{"compound": "Ti5CN4", "space_group": "#12", "method": "rev-vdW-DF2", "mean density of states in a window of roughly ±0.4 eV centred on E_F [states/eV per atom]": 0.361}
{"compound": "NbWS4", "space_group": "#187", "method": "r2SCAN+rVV10", "mean density of states in a window of roughly ±0.4 eV centred on E_F [states/eV per atom]": 0.349}
{"compound": "Pt3TeSe5", "space_group": "#156", "system": "P_Se defect (site 3 of 5), 20% P-doped", "method": "PBE+D3(BJ)", "remark": "doubtful: the average over energy may be far from the value at the Fermi level itself, and can even change the other way", "mean density of states in a window of roughly ±0.4 eV centred on E_F [states/eV per atom]": 0.319}
{"compound": "Hf4CN", "space_group": "#65", "system": "substitutional vanadium on the Hf site (next to 1 C and 2 N), 6.25% V-doped", "method": "r²SCAN", "mean density of states in a window of roughly ±0.4 eV centred on E_F [states/eV per atom]": 0.437}
{"compound": "A15 Ti3Hg", "space_group": "#223", "system": "Hg_Ti⁰ defect, 32-atom simulation cell", "method": "r²SCAN", "mean density of states in a window of roughly ±0.4 eV centred on E_F [states/eV per atom]": 1.064}
{"compound": "ZrTiGe2Si2", "space_group": "#22", "method": "GGA-PBEsol", "mean density of states in a window of roughly ±0.4 eV centred on E_F [states/eV per atom]": 0.348, "mixing energy relative to TiGeSi and ZrGeSi in the F222 structure [meV atom⁻¹]": 27.85}
{"compound": "TiCrC2", "space_group": "#166", "system": "C_i⁰ defect, 28-atom simulation cell", "method": "GGA-PBEsol", "mean density of states in a window of roughly ±0.4 eV centred on E_F [states/eV per atom]": 0.558}
{"compound": "ThCr2Si2-type KNi2Se2", "space_group": "I4/mmm", "method": "SCAN", "mean density of states in a window of roughly ±0.4 eV centred on E_F [states/eV per atom]": 1.080}
{"compound": "Hf2SSe2Te", "space_group": "P3m1", "system": "Sb substituting for Te, 1 in 4", "method": "PBE+D3(BJ)", "mean density of states in a window of roughly ±0.4 eV centred on E_F [states/eV per atom]": 0.482}
{"compound": "WHfO4", "space_group": "Cmmm", "method": "GGA-PBE", "remark": "doubtful", "mean density of states in a window of roughly ±0.4 eV centred on E_F [states/eV per atom]": 0.626}
{"compound": "Hf5C2N3", "space_group": "#166", "system": "Si_C defect, 16.7% Si-doped", "method": "GGA-PBE", "mean density of states in a window of roughly ±0.4 eV centred on E_F [states/eV per atom]": 0.257}
{"compound": "Ti3IrSi4", "space_group": "Pm", "method": "GGA-PBE", "mean density of states in a window of roughly ±0.4 eV centred on E_F [states/eV per atom]": 0.580}